We ran PET-MAD-S 1.6 (machine-learned potential) on ZrCu2Ga (P6_3/mmc, no. 194) and found that its volume is 15 Å³/atom. When Ti2Ru2CoCuAl2 (P-4m2) (P-4m2 order with 67% unlike pairs) is calculated with MACE-MPA-0 (machine-learned potential), the volume is 14 Å³/atom.